We ran HSE06//r2SCAN+rVV10 on the removal of one surface atom as GaH(g) on initially clean GaAs(110) after adsorption of 8.9 H atoms per nm² (lateral cell area of 1.35 nm²) (remark: not checked against measurements; an upper bound) and found that its removal energy at the easiest site found, with any ligands taken from the surface is 4.16 eV.

We ran RPBE//r2SCAN+rVV10 on the removal of one surface atom as Rh(g) on N adsorbed on clean Rh(111), coverage 8.0 nm⁻² (lateral cell area of 0.75 nm²) (remark: not checked against measurements; an upper bound; r2SCAN+rVV10's magnetism here may be an artefact) and found that its removal energy at the easiest site found, with any ligands taken from the surface is 5.89 eV.

We ran rev-vdW-DF2//r2SCAN+rVV10 on the removal of one surface atom as LaF3(g) on rearranged form of fluorinated hexagonal La2O3(0001), with F, after adsorbing 1.7 HF per nm² (1.20 nm² cell) (remark: not checked against measurements; a rebuilt layer, which a real surface needn't reach; an upper bound) and found that its removal energy at the easiest site found, with any ligands taken from the surface is 5.40 eV.

We ran r2SCAN+rVV10 on the removal of one surface atom as SiF4(g) on 4H polytype SiC(11-20), adsorbed F coverage 11.2 nm⁻² on the initially clean surface (lateral cell area of 1.07 nm²) (remark: not checked against measurements; a rebuilt layer, which a real surface needn't reach; an upper bound) and found that its removal energy at the easiest site found, with any ligands taken from the surface is 3.33 eV.

We ran r2SCAN+rVV10 on the removal of one surface atom as RuI3(g) on I adsorbed on clean Ru(10-10), coverage 6.5 nm⁻² (lateral cell area of 0.92 nm²) (remark: not checked against measurements; an upper bound; its electronic state is in doubt; r2SCAN+rVV10's magnetism here may be an artefact) and found that its removal energy at the easiest site found, with any ligands taken from the surface is 9.36 eV.

We ran r2SCAN+rVV10 on the removal of one surface atom as AuCl3(g) on Cl adsorbed on clean Au(111), coverage 20.6 nm⁻² (lateral cell area of 0.87 nm²) (remark: not checked against measurements; a lower structure may exist; a rebuilt layer, which a real surface needn't reach; an upper bound) and found that its removal energy at the easiest site found, with any ligands taken from the surface is 1.93 eV.

We ran HSE06//r2SCAN+rVV10 on the removal of one surface atom as SiI2(g) on I/Si(100), coverage 13.5 I nm⁻², adsorbed on the clean p(2×2) buckled-dimer reconstruction (lateral cell area of 1.18 nm²) (remark: not checked against measurements; a rebuilt layer, which a real surface needn't reach; an upper bound; may include the layer's own relaxation) and found that its removal energy at the easiest site found, with any ligands taken from the surface is 0.41 eV.

We ran rev-vdW-DF2//r2SCAN+rVV10 on the removal of one surface atom as GeF2(g) on half-OH, half-H terminated Ge(100)-(2×1) surface (one of each per dimer, every OH on the same side of the row) with F in place of 2.3 OH per nm² (lateral cell area of 1.28 nm²) (remark: not checked against measurements; an upper bound) and found that its removal energy at the easiest site found, with any ligands taken from the surface is 2.72 eV.

We ran RPBE//r2SCAN+rVV10 on the removal of one surface atom as GeCl4(g) on 4.9 Cl atoms nm⁻² on initially bare Si0.5Ge0.5(100) with p(2×2) buckled dimers (lateral cell area of 1.23 nm²) (remark: not checked against measurements; an upper bound; one random arrangement of the alloy) and found that its removal energy at the easiest site found, with any ligands taken from the surface is 5.10 eV.

When the removal of one surface atom as AlCl3(g) on hydroxylated α-Al2O3(1-102), with 4.1 terminal OH and 4.1 bridging OH per nm², after adsorbing 6.6 HCl per nm² (1.22 nm² cell) is calculated with HSE06//r2SCAN+rVV10 (remark: not checked against measurements; a rebuilt layer, which a real surface needn't reach; an upper bound; the starting surface has a lower form), the removal energy at the easiest site found, with any ligands taken from the surface is 1.29 eV.

When the removal of one surface atom as HfF4(g) on fluorinated monoclinic HfO2(001) with 7.6 bridging fluorine atoms per nm², after adsorbing 3.8 HF molecules per nm² (lateral cell area of 1.05 nm²) is calculated with rev-vdW-DF2//r2SCAN+rVV10 (remark: not checked against measurements; an upper bound; the starting surface has a lower form), the removal energy at the easiest site found, with any ligands taken from the surface is 4.80 eV.

When the removal of one surface atom as NH3(g) on AlN(0001), with NH2 on three in four of the top Al atoms and NH3 on the rest, after adsorbing 2.0 HCl per nm² (1.00 nm² cell) is calculated with r2SCAN+rVV10 (remark: not checked against measurements; a rebuilt layer, which a real surface needn't reach; an upper bound; the polar slab has an unscreened field), the removal energy at the easiest site found, with any ligands taken from the surface is 0.75 eV.